First-principles data

LAK on r²SCAN geometries predicts that a Ga atom (bonded to 4 O at 1.79 to 1.95 Å) in non-crystalline InGaZnO4 (defect-free, quenched sample 1) (remark: such values missed their lab check; a learned potential made the glass) has a nuclear quadrupole coupling constant C_Q of ⁷¹Ga of 22.1 MHz.